{"compound": "clean RuAl(110) slab", "system": "Si atom (bonded to 2 H, and to 2 Ru of the surface) of intact adsorbed SiH2, surface coverage 1.00 nm⁻²", "method": "RPBE ΔSCF on r2SCAN+rVV10 geometries", "remark": "its lab check passed, but had no case like this; at best metastable, as a reacted form is lower", "Fermi-referenced Si 2p3/2 XPS binding energy calibrated to a single measured peak [eV]": 98.78}
{"compound": "bare CoSi2(111), ending in a Si-Co-Si trilayer", "system": "surface Si atom (bonded to 3 Co and 3 Si, and to Cl of the adsorbate; level with the adsorbate-free surface's top heavy atom) beside reacted SiH2Cl2 (split into ClH2Si (on Co and Si) and Cl (on Co and Si)), coverage 0.91 per nm²", "method": "RPBE ΔSCF on r2SCAN+rVV10 geometries", "remark": "its lab check passed, but had no case like this; other products may be lower", "Fermi-referenced Si 2p3/2 XPS binding energy calibrated to a single measured peak [eV]": 99.69, "Si 2p3/2 CLS relative to the substrate component [eV]": 0.19}